Simulation summary

- hexagonal WC [P-6m2], -3% biaxial strain in the (0001) plane, other dimensions held: PBE mean nearest-neighbor separation 2.171 angstrom, smallest first-neighbour distance of tungsten 2.171 angstrom, longest center-to-vertex distance in the W coordination polyhedron 2.171 angstrom
- WMoS2Se2, sheet, +0.8% biaxial strain in its plane: PET-OMAD-S (machine-learned potential) lowest zone-center optical phonon frequency (negative if imaginary) 62.36 cm^-1
- austenite (Fe): PBE (remark: not the ground state) C12 148.8 GPa, C44 181.1 GPa, maximum local spin moment 1.030 μ_B; vs measured: C12 = 122 GPa (γ (fcc), single crystal, 1428 K, adiabatic, approximate), C44 = 77 GPa (γ (fcc), single crystal, 1428 K, adiabatic, approximate), ordered moment = 0.7 μB (γ, for Fe, neutron diffraction)
- MgCuPI [P4/mmm]: PET-OMat-S (machine-learned potential) (remark: doubtful: the cell is unstable against strain in DFT) shear modulus (VRH average) 14.25 GPa, Young's modulus E in the Hill approximation 39.69 GPa, C11 85.89 GPa, C12 84.05 GPa, C13 29.04 GPa, C33 105.8 GPa